Computed values

| Compound | Symmetry | Theory | Remark | Energy of formation [eV/atom] |
|---|---|---|---|---|
| Rb3NbSeSTe2 | Cm, No. 8 | DFT (PBEsol) | - | -0.95 |
| YScGe4 | P2/c, No. 13 | r2SCAN+SOC | doubtful: it includes the strain energy of another functional's geometry | -0.45 |
| PdNi3In6 | P3m1, No. 156 | r2SCAN+rVV10 | doubtful: it includes the strain energy of another functional's geometry | -0.30 |
| Cs4CrTe4 | I-42m, No. 121 | DFT (r2SCAN) | - | -0.98 |
| Mg2Ag3In | P-3m1, No. 164 | PET-MAD-S 1.6 (machine-learned potential) | - | -0.18 |
| K2MnI5 | I4mm, No. 107 | DFT (r2SCAN) | - | -1.26 |
| ScAlGeSe | I-4m2, No. 119 | hybrid DFT (HSE06) | doubtful: it includes the strain energy of another functional's geometry | -0.71 |
| AuAsO4 | I-4, No. 82 | DFT (LDA) | doubtful: it includes the strain energy of another functional's geometry | -0.93 |
| AlGaSeSTe | Cc, No. 9 | DFT (r2SCAN) | - | -0.80 |
| Zr6GaBi2 | P-62m, No. 189 | PET-OMat-S (machine-learned potential) | - | -0.41 |
| Hf2SnSSe5 | Cm, No. 8 | rVV10 | - | -0.96 |
| Zr2Nb2C3 | R-3m, No. 166 | DFT (PBEsol) | - | -0.68 |
| ScGe2Sb3Te8 | Cm | SG4 | doubtful: it includes the strain energy of another functional's geometry | -0.14 |
| ordered GaTa0.25Nb0.75O4 | C2, No. 5 | hybrid DFT (HSE06) | - | -2.49 |
| LaIrSn3 | I4mm, No. 107 | hybrid DFT (HSE06) | doubtful: it includes the strain energy of another functional's geometry | -0.68 |
| Ti3Zn2Ga | Cmmm | DFT (LDA) | doubtful: it includes the strain energy of another functional's geometry | -0.35 |